The reaction [I]* + HfCp(NMe2)3 → NMe2* + [I]Hf(C5H5)(NMe2)2 (HfCp(NMe2)3 = (cyclopentadienyl)tris(dimethylamido)hafnium) at a full inhibitor layer of iodoethane (bound by EtI → C2H5* + I*; 1.7 per nm²) on a-HfO2 (6.7 OH/nm²) (1.19 nm² periodic slab model) was studied in HSE06-D3(BJ)//r2SCAN+rVV10 (remark: not checked against measurements; one patch of a glass that a learned potential made), where its final-state energy with products adsorbed, relative to reactants at infinite separation equals -1.05 eV. Within LAK, N replacing O in amorphous HfO2 between ruthenium (0001) electrodes (9.3 angstrom from the electrode's outer atomic plane at interface no. 1, inside non-crystalline HfO2, bonding partners 3 Hf, 10.5×10¹³ per square centimetre) (remark: one site in one model; includes a wider rearrangement of the stack; far spins add noise; not checked against measurements) is found to have an E_f(EF,electrode) relative to molecular N2 and molecular O2 of 4.33 eV. O in an interstitial position (O_i) in 4H-carborundum (N↑ − N↓ equivalent to 1 μB at q = -1 and 0 μB at q = -2, higher-lying local minimum at q = -1) was studied in DD-r2SCAN (remark: one charge is never the lowest (negative U); such values missed their lab check), where its relaxation energy in charge state -1, from the equilibrium geometry of charge state -2 equals 0.52 eV, its SHR in charge state -1, from the geometry of charge state -2 equals 9.6, its effective vibrational energy ħΩ of the charge -1 state along the -1/-2 configuration coordinate equals 49 meV, its relaxation energy in charge state -2, from the equilibrium geometry of charge state -1 equals 1.03 eV, its SHR in charge state -2, from the geometry of charge state -1 equals 16 and its effective vibrational energy ħΩ of the charge -2 state along the -1/-2 configuration coordinate equals 62 meV. Within transition-state theory on HSE06-D3(BJ)//r2SCAN+rVV10 with a CCSD(T) cluster correction, the etch step (*Si)GeBr3 + HF(g) → *SiH + GeBr3F(g) (HF breaking the last Ge-Si back bond) on Si(111), with one H on each top Si atom (1.15 nm² cell) (remark: r2SCAN+rVV10 missed its lab check on barriers; a lower path may exist) is found to have a log10 of the reaction rate per free site (s⁻¹) from the gas at 1 Torr and 25 °C of -39.2, a log10 of the reaction rate per free site (s⁻¹) from the gas at 1 Torr and 250 °C of -21.2, a log10 of the reaction rate per free site (s⁻¹) from the gas at 1 Torr and 600 °C of -11.5, a log10 of the first-order rate constant in s⁻¹ for reaction of the adsorbed reactant at 25 °C of -33.1 and a log10 of the first-order rate constant in s⁻¹ for reaction of the adsorbed reactant at 250 °C of -13.9. perovskite-type NdScO3 (fully relaxed Pnma, axes apc ≤ bpc ≤ cpc, single-domain response at 0 K and constant strain) was studied in PBEsol, where its total (electronic + ionic) dielectric constant along a equals 25.4, its static relative permittivity along the b axis equals 25.1 and its static dielectric tensor component εcc equals 25.1. Within B3LYP-D4/C-PCM, the splitting of the Si-H bond of the SiGe model compound SiH(GeH3)2-H by the F⁻ anion in water (plus 3 explicit H2O, etchant conc. 1 M, proceeding associatively) (remark: this method missed its lab check) is found to have a G(top) − G(bottom) at 25 °C for the two points that set the ωB97M-V barrier of 129.8 kJ mol⁻¹. The reaction [C2H5S]* + HfCp(NMe2)3 → NMe2* + [C2H5S]Hf(C5H5)(NMe2)2 (HfCp(NMe2)3 = (cyclopentadienyl)tris(dimethylamido)hafnium) at a full inhibitor layer of ethanethiol (bound by EtSH → C2H5S* + ½ H2; 6.1 per nm²), less one molecule per cell, on clean W(110) (surface cell area 1.48 nm², p = 10 Pa) was studied in transition-state theory on optB88-vdW//r2SCAN+rVV10 (remark: not checked against measurements; from a constrained structure, not a true saddle; with estimated vibrations), where its log10 of the forward rate constant from the adsorbed state (s⁻¹) at 250 °C equals -10.8. missing O atom near the interface of amorphous Al2O3 with amorphous SiO2 (site in the amorphous SiO2 film, 4.5 Å off interface 2, CN = 2 (Si)) was studied in r²SCAN (remark: one site in one model; a metastable level in HSE06; not converged with the cell's size; the same calculation in HSE06 missed its lab check), where its thermodynamic transition level ε(+2/+1) relative to the valence band maximum of amorphous Al2O3 equals 2.12 eV. Within r2SCAN + Boltzmann transport with a constant relaxation time, LiIrIn2 (space group Fm-3m) (r2SCAN structure) (remark: this method missed its lab check on Hall coefficients for a constant mean free path) is found to have a low-field Hall coefficient R0 at T = 295 K of 1.36 ×10⁻¹⁰ m³/C. (Ca, Zr)-codoped Al0.75Sc0.25N in the rocksalt structure (4.17% and 4.17% of cation sites, respectively) (fully relaxed Al32Sc12Zr2Ca2N48 supercell, one special quasi-random structure) was studied in r2SCAN+rVV10, where its effective coordination number around Al equals 5.8, its mean bond length around Al equals 2.072 angstrom, its effective coordination number around Sc equals 5.9, its mean bond length around Sc equals 2.171 angstrom, its effective coordination number around Ca equals 5.9 and its mean bond length around Ca equals 2.277 angstrom. rock salt GaN with Li on 2.08% of the cation sites and Zr on 4.17% of the cation sites (stress-free, one quasi-random Ga45Zr2LiN48 cell) was studied in HSE06 on r2SCAN+rVV10 geometries (remark: this method missed its lab check), where its computed band-gap energy (counting any defect levels) equals 1.84 eV. An In atom (bonded to 5 O at 2.07 to 2.29 Å) in amorphous In-Zn-O with In:Zn = 1:1 (pristine structure from quench run 4) was studied in r²SCAN (remark: such values missed their lab check, which had only other elements; a learned potential made the glass), where its ¹¹⁵In C_Q equals -188 MHz and its ηQ equals 0.57. Within HSE06 + Boltzmann transport with a constant mean free path, cubic AuIn2 intermetallic (space group Fm-3m, no. 225) (at the r2SCAN equilibrium geometry) (remark: the same calculation in r2SCAN missed its lab check) is found to have a low-field Hall coefficient R0 at T = 295 K of 0.602 ×10⁻¹⁰ m³/C. Within r²SCAN, N on O's site in amorphous Ga-Zn oxide (Ga:Zn = 1:2) (at an O site originally bonded to Zn at 1.96 Å, Zn at 1.97 Å, Zn at 1.99 Å, Zn at 2.00 Å) (remark: a learned potential made the glass; not checked against measurements, and a related check on crystals missed; one site in one model) is found to have an energy of reaction of ½N2 with the oxygen vacancy of charge 0 to give a filled site of charge -1 (Fermi level at the bottom of the conduction band, negative if energetically favourable) of 0.21 eV and an energy of reaction of ½N2 with the oxygen vacancy of charge +2 to give a filled site of charge -1 (Fermi level at the bottom of the conduction band, negative if energetically favourable) of -0.16 eV. Within HSE06 on r2SCAN geometries, an O atom (bonded to 1 In, 1 Ga and 1 Zn at 1.87 to 2.10 Å) in amorphous oxide with a metal composition of In:Ga:Zn = 2:1:1 (pristine structure from quench run 4) (remark: such values missed their lab check; a learned potential made the glass) is found to have a ¹⁷O C_Q of 3.83 MHz. Within ωB97M-V//ωB97X-D3(BJ), the gas-phase ion-pair formation e⁻ + Pt(CO)2 → Pt(CO)⁻ + CO⁺ + e⁻ (remark: not checked against measurements; unsure, as CCSD(T) disagrees) is found to have a thermochemical threshold at 0 K of 15.21 eV. Rh(C2H4)2(acac)(a) → Rh(C2H4)2(a) + acac(a) on rhodium(211) (acac: acetylacetonate) was studied in harmonic transition-state theory on r2SCAN+rVV10//rev-vdW-DF2 (remark: the same calculation in rev-vdW-DF2 missed its lab check on barriers; the slab's lower magnetic state isn't used), where its log10 of the forward rate coefficient in s⁻¹ at 200 °C equals 8.9, its log10 of the forward rate coefficient in s⁻¹ at 300 °C equals 9.9, its log10 of the forward rate coefficient in s⁻¹ at 400 °C equals 10.6 and its log10 of the reaction probability per incident gas molecule at 300 °C equals 0.0. gaseous BH(OiPr) (name: hydrido(isopropoxo)boron) was studied in ωB97M-V//ωB97X-D3(BJ), where its B 2p contribution to the orbital from which the electron is removed in vertical ionisation equals 52 %, its B 2s contribution to the orbital from which the electron is removed in vertical ionisation equals 22 %, its O 2p contribution to the orbital from which the electron is removed in vertical ionisation equals 10 %, its H 1s contribution to the orbital from which the electron is removed in vertical ionisation equals 6 %, its portion of the vertically ionised orbital falling outside the shells occupied in the free atoms equals 9 % and its rms radius of the orbital vacated by ionization without geometry relaxation equals 1.4 angstrom. Within r2SCAN+rVV10, the Mo/o-HfO2/Mo stack in short circuit ((001)-oriented Pca2_1 film, (110)-oriented metal) (6 cation planes thick, bcc Mo strained to fit the film, abrupt single-domain model, polarization counted from cubic fluorite, at the interface that the polarization points toward) (remark: not checked against measurements) is found to have an area-normalised count of contacts from film oxygen to electrode molybdenum of 8.9 per nm², a minimum distance between O in the film and Mo in the electrode of 2.07 angstrom, a mean contact distance between the film's oxygen and the electrode's molybdenum atoms of 2.14 angstrom, an area-normalised count of contacts from film hafnium to electrode molybdenum of 28.0 per nm², a minimum distance between Hf in the film and Mo in the electrode of 2.82 angstrom and a mean contact distance between the film's hafnium and the electrode's molybdenum atoms of 3.22 angstrom. Within r2SCAN+rVV10//rev-vdW-DF2, Ir(111) with adsorbed CH3CHCH2 (remark: the same calculation in rev-vdW-DF2 missed its lab check) is found to have an adsorption energy ΔE_ads (exothermic negative) of -1.60 eV and a formation energy with CH4(g) and H2(g) as reference states of 1.57 eV. Within ωB97M-V with measured sublimation enthalpies and rev-vdW-DF2's formation energy of the solid, the reaction TiF4(g) + 2 Si2H6(g) → TiSi2(s) + 2 SiF2(g) + 6 H2(g) (remark: this method missed its lab check) is found to have an enthalpy change of the reaction at 298 K of 0.10 eV. Within harmonic transition-state theory on r2SCAN+rVV10//rev-vdW-DF2, the dissociation of adsorbed Al(CH3)Cl into adsorbed AlCl and CH3 on the Al-terminated Al3Ti(110) surface (remark: the same calculation in rev-vdW-DF2 missed its lab check on barriers) is found to have a log10 of the forward rate coefficient in s⁻¹ at 200 °C of 7.6, a log10 of the forward rate coefficient in s⁻¹ at 300 °C of 8.4, a log10 of the forward rate coefficient in s⁻¹ at 400 °C of 9.0 and a lg(k_rev/s⁻¹) at 300 °C, site-normalised, unit coverages of 12.6. Within PBEsol on r2SCAN geometries, the model's only Ti atom bonded to five N in the electrode in a stack of amorphous ZrO2 between TiN(001) electrodes (remark: atoms' shifts narrowly missed their lab check; one small model of the interface; the stack has a lower, rebuilt form) is found to have a Ti 2p XPS chemical shift in the initial-state picture, measured from the mean line position inside the electrode of -0.21 eV. an antiparallel bilayer of SnS2 on GaS sliding from AbbA BaC to AbbA CbA stacking (sites lettered from the bottom, anions in capitals, strained to a common lattice) was studied in r2SCAN+rVV10 (remark: not checked against measurements), where its sliding barrier (out of AbbA BaC stacking) equals 14.69 meV per unit cell, its sliding barrier per area (out of AbbA BaC stacking) equals 1.300 meV/Å² and its sliding barrier (out of AbbA CbA stacking) equals 13.56 meV per unit cell.